Within HSE06 on r²SCAN geometries, H-doped cubic SrTiO3 (Pm-3m) with 4.17% of the O sites substituted (2.1×10²¹ cm⁻³) (neutral dopants on a regular lattice, r2SCAN cell of the dopant-free crystal, SOC off) (remark: not checked against measurements) is found to have a rigid-band Fermi level above the CBM of the pristine host at the same electron density of 0.242 eV and a N(EF) of the undoped host with rigid bands filled to the same electron concentration of 1.5e+22 per eV per cm³.
Within LAK on r²SCAN geometries, S-doped cubic BN (F-43m) with 3.12% of the N sites substituted (2.7×10²¹ cm⁻³) (neutral dopants on a regular lattice, r2SCAN cell of the dopant-free crystal, SOC off) (remark: not checked against measurements) is found to have an EF − E_CBM of 0.676 eV.